Computed values

Hf2N2Se [P63/mmc] by DFT-PBEsol -> E_form -1.7 eV/atom
Ga6NP3As2 [Pm], neutral As vacancy (site 1 of 2), 24-atom cell, from the pure elements by DFT-r2SCAN -> defect formation enthalpy ΔHf 3.0 eV
PdNi2Al3 [P4/mmm], (101) surface, 11.1 Å film by r²SCAN-L (remark: doubtful: it includes the strain energy of another functional's geometry) -> surface energy per unit area 2.0 J/m2
BaZnAl3, slab model of the (100) surface, t ≈ 13 Å, outermost Zn atoms replaced with Cd by vdW-DF3-opt1 -> work function Φ 3.7 eV
tetragonal W2RhCo [I4/mmm], Zr atom occupying a W lattice site, on 1 of 16 sublattice sites by DFT-PBEsol -> density of states N(E) averaged over approximately EF ± 0.4 eV 0.668 states/eV per atom
cubic PdIn [Pm-3m] by DFT-r2SCAN -> density of states N(E) averaged over approximately EF ± 0.4 eV 0.341 states/eV per atom
rhombohedral Mo2RuNiSi2 [R3m] by PBEsol+DMFT -> maximum dynamically screened moment of a d shell in the paramagnetic state 0.474 Bohr magnetons, largest unscreened (instantaneous) d-shell local moment 1.846 Bohr magnetons
Rh2Pt [Pnma], neutral Pt vacancy, 24-atom cell by DFT-r2SCAN -> mean outward displacement of first-shell atoms from the defect site -0.049 angstrom, largest host-atom relaxation distance 0.071 angstrom
monoclinic La3Ir7Pd2 [C2/m] by optB88-vdW -> density of states N(E) averaged over approximately EF ± 0.4 eV 0.829 states/eV per atom
tetragonal Ti5Se4 [I4/m] by DFT-HSE06 -> density of states N(E) averaged over approximately EF ± 0.4 eV 0.537 states/eV per atom
tetragonal HfNbPd [P4/nmm] by DFT-r2SCAN -> E_form -0.4 eV/atom
La2NiRuO6 [P21/c] by DFT-r2SCAN -> maximum site-projected spin moment 1.659 Bohr magnetons